Computed values

Compound & Symmetry & Case & Method & Remark & Result \\
\hline
theta-Al2O3 & C2/m & Al vacancy & PBE0 & the host may rearrange around v_Al(+1) & (0/+) CTL above the VBM 1.25 eV \\
ordered MgSe₀.₅S₀.₅ & R-3m, #166 & chlorine substitutional on sulfur (Cl_{S}) & DFT-HSE06 & - & (0/+) CTL above the VBM 2.88 eV; (0/+) CTL below the CBM 0.02 eV \\
BaCuSi2P3 & P21/m & Cu vacancy & r2SCAN with HSE06 band edges & - & (-/0) CTL above the VBM 0.03 eV; (-/0) CTL below the CBM 1.10 eV \\
monoclinic ZrO₂ & - & hydrogen-carbon pair (Hᵢ–C_{O}) & DFT-r2SCAN & - & (+/3+) CTL above the VBM 1.87 eV; (-/+) CTL above the VBM 2.16 eV; (3-/-) CTL above the VBM 4.17 eV \\